Simulation summary

ZrNAt in Pmmn by r2SCAN+SOC → spin-orbit-induced spin splitting in the valence band 0.00 meV, linear spin-splitting coefficient for holes 0.00 eV Å, conduction band spin-splitting energy 0.00 meV, spin-splitting coefficient α for conduction electrons 0.00 eV Å